| formula | space group | system | method | atomic volume [Å³/atom] |
|---|---|---|---|---|
| MgPt2In | I4/mmm, #139 | (001) plane strained biaxially by +3% | optB88-vdW | 17.2 |